1. reaction Rh(acac)(cod)* → Rh(cyclo[CH2CH2CHCHCH2CHCHCH])(acac)* + H* on Rh(111) precovered with 0.6 acac per nm², 1.57 nm² cell, acac: acetylacetonate, cod: 1,5-cyclooctadiene: RPBE//rev-vdW-DF2 (remark: the reactant is unbound in this method, so this means little) E_a from the adsorbed reactant 0.95 eV
2. the reaction Al(CH3)3* + Ti(CH3)Cl3* → Al(CH3)3Cl* + Ti(CH3)Cl2* on Al-terminated γ-TiAl(110): r2SCAN+rVV10//rev-vdW-DF2 (remark: this method puts whole depositions too far uphill; the energy of spin polarization is rev-vdW-DF2's; the slab's lower magnetic state isn't used) ΔE_rxn (species adsorbed separately) 0.88 eV
3. bulk solid AgCl (Fm-3m), etch reaction AgCl(s) + NH3(g) → AgCl(NH3)(g): RPBE//r2SCAN+rVV10 (remark: only r2SCAN+rVV10 has a lab check's verdict) energy of the overall reaction per atom removed -0.08 eV
4. bare cubic TaN(100), distorted, reaction MoO2Cl2 → MoO2Cl* + Cl*, in-plane cell area 1.54 nm²: rev-vdW-DF2//r2SCAN+rVV10 (remark: r2SCAN+rVV10 missed its lab check on barriers; a higher saddle may lie on the way; a structure isn't fully relaxed; its electronic state is in doubt; the ideal slab's distortion is peculiar to this cell; the saddle may be that of another motion) surface reaction barrier starting from the adsorbed state 0.89 eV, TS energy relative to separated reactants -4.92 eV
5. wet-etch step in which aqueous HF cleaves the Si-H bond on silicon (modeled as the cluster Si(SiH3)2(OH)-H), associative attack at 1 molar etchant, with 3 more water molecules included explicitly: B3LYP-D4/C-PCM (remark: this method missed its lab check) G(top) − G(bottom) at 25 °C for the two points that set the ωB97M-V barrier 75.8 kJ mol⁻¹
6. reaction Mo(PhEt)2* → Mo(cyclo[C(CHCH3)CHCHCHCHCH])(PhEt)* + H* on Mo(110) precovered with 9.1 O per nm², 1.75 nm² cell, PhEt: ethylbenzene: harmonic transition-state theory on optB88-vdW//rev-vdW-DF2 (remark: the same calculation in rev-vdW-DF2 missed its lab check on clean surfaces' barriers; includes a transfer of charge that depends on the cell, and is probably overstated) log10 of the rate constant of the forward reaction in s⁻¹ at 200 °C 3.3, log10 of the rate constant of the forward reaction in s⁻¹ at 300 °C 5.0, log10 of the rate constant of the forward reaction in s⁻¹ at 400 °C 6.2
7. one fluorine atom introduced into the amorphous WN structure, in one cell, at the most stable site, with nearby atoms W 2.15, W 2.15, W 2.26, N 2.39, N 2.41, N 2.41 Å away, without zero-point energy: RPBE on rescaled r2SCAN geometries (remark: not checked against measurements; a learned potential made the glass) ΔE_sol per atom from F2(g) at the lowest-energy site -2.04 eV
8. Rh2B (rhodium boride) (Pnma), geometry optimized at the r²SCAN level, axis convention b < a < c: HSE06 + Boltzmann transport with a constant mean free path (remark: the same calculation in r2SCAN missed its lab check) apparent carrier concentration from the magnitude of the mean Hall coefficient at 295 K 5.15 ×10²² cm⁻³, 295 K Hall mobility per nm of MFP 0.915 cm²/Vs
9. amorphous In-Ga-Zn-O (In:Ga:Zn = 3:1:1), In atom (bonded to 7 O; to 6 O without the defect; 3.52 Å from the defect) at interstitial H (charge -1; as H on metal; nearest metals Zn at 1.6 Å, Zn at 1.7 Å, In at 2.6 Å, In at 2.7 Å and In at 3.5 Å): r2SCAN (remark: not checked against measurements; a learned potential made the glass; usually not the lowest form at this charge; includes a lasting rearrangement of the glass; without the cell's charged background, about 0.2 eV higher per unit of positive charge; with the core hole its sign may differ) initial-state In 1s core-level shift (CLS) from the mean In binding energy in the defect-free film 0.17 eV, initial-state In 1s core-level binding energy shift relative to the same atom in the defect-free structure -0.01 eV
10. amorphous HfO2 with 6.7 OH per nm², reaction Hf(NMe2)4 → HfC8H24N4(H)* (in which the surface's O-H bond parts, with what it took from the surface in brackets; Hf(NMe2)4 = tetrakis(dimethylamido)hafnium) at a full inhibitor layer of hexanethiol (bound by HexSH + OH* → C6H13S* + H2O; 4.2 per nm²), 1.19 nm² cell, gas at 10 Pa: transition-state theory on r2SCAN+rVV10 (remark: not checked against measurements; one patch of a glass that a learned potential made; with estimated vibrations) Arrhenius activation energy for reaction from the adsorbed state (250 °C) 1.70 eV, log10(ν / s⁻¹) of the reaction out of the adsorbed state at 250 °C 7.2, log10 of the surface reaction rate constant relative to the adsorbed state, k in s⁻¹, T = 250 °C -9.2, log10 of the site-normalized forward reaction rate in s⁻¹ at 250 °C, treating the reaction as irreversible -18.2
11. alpha-quartz silicon dioxide (P3_221), oxygen-hydrogen pair (O_i–H_i), C1-symmetric defect with net charge 0: r2SCAN d(H···O) from the defect H to the closest acceptor it faces 1.902 angstrom, d(O–H) at the defect 0.977 angstrom, total spin moment m_spin 1 μB
12. Si(100)-(2×1):H,OH with one of each on every dimer and all OH along the same edge of the row, surface O atom (bonded to Si, and to Hf of the adsorbate; 0.2 Å above the adsorbate-free surface's top heavy atom) beside reacted Hf(NEtMe)4 (turned into C12H33HfN4 (with H from the slab, on O)), θ = 0.42 nm⁻²: r2SCAN on r2SCAN+rVV10 geometries (remark: other products may be lower) Q_Bader of O (ground state) -1.51 e, atoms-in-molecules (AIM) charge on O with the core vacancy present and its charge counted -0.90 e
13. InAl7N8 (Cm), Mg on In's site, an ordered alloy: r2SCAN with HSE06 band edges (remark: a further charge may be stable; this method missed its lab check) highest stable charge q 0.00 e, minimum stable charge state -1 e
14. gaseous Hf(O)H⁻, singlet, anion of: hydridooxohafnium: ωB97X-D3(BJ) zero-point vibrational energy 0.174 eV
15. a-InGaZnO4 at a low density of 5.24 g/cm³, In atom (bonded to 6 O at 2.13 to 2.35 Å), non-defective cell, melt-quench realization 7: r2SCAN (remark: such values missed their lab check, which had only other elements; a learned potential made the glass) ¹¹⁵In NQCC (C_Q) -163 MHz, electric-field-gradient (EFG) asymmetry η 0.77
16. monoclinic (P21/c) HfO2 with Be on 6.25% of the cation sites and compensating vacancies on 3.12% of the O sites, stress-free, one quasi-random Hf30Be2O62 cell: HSE06 (remark: not checked against measurements) min(a_pc, b_pc, c_pc) 5.137 angstrom, intermediate pseudo-cubic cell parameter 5.143 angstrom, length of the longest pseudocubic cell edge 5.317 angstrom